First-principles data

- Fe2Pt [I4_1/amd, no. 141], (118) surface plane: r²SCAN specific surface energy 2.03 J/m²
- 2H-tantalum(IV) selenide [P6_3/mmc, no. 194], (0001) surface plane: optB86b-vdW specific surface energy 0.21 J/m²
- ZrMoO4 [P2/c, no. 13], (110) surface plane: r²SCAN specific surface energy 1.20 J/m²
- Li3DyPd8Sn4 [Pm-3m, no. 221], (111) surface plane: r²SCAN specific surface energy 1.01 J/m²
- La17Sn6WO36 [P1, no. 1], (001) surface plane: r²SCAN specific surface energy 0.58 J/m²
- Ta2As4O15 [P21], (111) surface: r²SCAN (remark: may be polar) specific surface energy 0.73 J/m²
- Sc4C5 [Pbam, no. 55], (211) surface plane: r²SCAN+rVV10 specific surface energy 1.65 J/m²
- SrMg8Zn4 [I4/mmm, no. 139], (310) surface plane: r²SCAN specific surface energy 0.86 J/m²
- MoMn2B4 [Immm, no. 71], (013) surface plane: r²SCAN specific surface energy 2.35 J/m²
- ZrCuGe [Pnma, no. 62], (210) surface plane: PBEsol specific surface energy 1.74 J/m²
- Sm2Ir3Ga9 [Cmcm, no. 63], (100) surface plane: r²SCAN specific surface energy 1.41 J/m²
- LiFe6Ga6 [Immm, no. 71], (001) surface plane: r²SCAN specific surface energy 1.59 J/m²
- Ti2AuAl [P4/mmm], (211) surface: r²SCAN specific surface energy 1.92 J/m²
- ErAsSe [P4/nmm, no. 129], (001) surface plane: r²SCAN+rVV10 specific surface energy 0.57 J/m²
- Sc4Te5 [C2/m, no. 12], (201) surface plane: r²SCAN specific surface energy 0.36 J/m²
- KZr5Te10 [P-1, no. 2], (01-1) surface plane: LDA specific surface energy 0.10 J/m²
- titanium orthosilicate (TiSiO4) [Cmmm, no. 65], (331) surface plane: r²SCAN specific surface energy 1.09 J/m²
- Zr5Sn3C [P6_3/mcm, no. 193], (11-22) surface plane: r²SCAN+rVV10 specific surface energy 1.83 J/m²
- sillenite-type bismuth silicon oxide, (211) surface plane: r²SCAN specific surface energy 0.59 J/m²
- Ca2SnO4 [Pbam], (011) surface: r²SCAN specific surface energy 1.38 J/m²
- Sc3Ir2In3 [P-62m], (21-30) surface: r²SCAN specific surface energy 1.39 J/m²
- Co5Pt4 [I4/mmm, no. 139], (211) surface plane: r²SCAN specific surface energy 2.11 J/m²
- Cu8Al7RhO16 [R-3m, no. 166], (11-20) surface plane: r²SCAN specific surface energy 1.43 J/m²
- Nd5Co2O12 [C2/m, no. 12], (11-2) surface plane: r²SCAN specific surface energy 0.79 J/m²